We ran r²SCAN on a chalcopyrite zinc tin nitride(110) slab (terminated by ZnSnN2 over ZnSnN2) and found that its calculated gap at face is 0.24 eV.